We ran PBE+D3 on NaAuTe₄ [P2/c] (remark: doubtful: the gap is so narrow that the bands may be inverted) and found that its conduction-band effective mass is 0.27 m₀.

When thortveitite-type In2Ge2O7 [C2/m] (at 6 GPa) is calculated with PBE+D3, the conduction-band effective mass is 0.24 m₀.

When NbPb₃PO₈ [R3m] is calculated with rev-vdW-DF2, the conduction-band effective mass is 0.67 m₀.

We ran r²SCAN on Ge5Si9 [C2] (+1.6% biaxial strain in the (001) plane, other dimensions held) and found that its conduction-band effective mass is 0.28 m₀.

We ran LAK on MgO [P42/mnm] (+2% uniaxial strain along [001]) and found that its conduction-band effective mass is 0.38 m₀.

We ran PBEsol on Cu2GaAlO4 [P-3m1] and found that its conduction-band effective mass is 0.54 m₀.

When InAl₄N₅ [R3̄m] is calculated with PBEsol, the conduction-band effective mass is 0.48 m₀.

When 39R-silicon carbide is calculated with r2SCAN+rVV10, the conduction-band effective mass is 0.47 m₀. Experiment gives SiC (phase not stated) an electron mass of 0.6 m_e (mean value).

When BaSrHf2O6 [Fm-3m] is calculated with PBEsol, the conduction-band effective mass is 0.45 m₀.

When CuNaO [I4/mmm] is calculated with mBJ (remark: doubtful), the conduction-band effective mass is 0.94 m₀.

We ran PBEsol+D3(BJ) on Al3As2Sb [P3m1] (+0.5% biaxial strain in the (10-10) plane) and found that its conduction-band effective mass is 0.09 m₀.

We ran r²SCAN on rubidium auride [Pm3̄m] (on the lattice of CsAu) and found that its conduction-band effective mass is 0.29 m₀.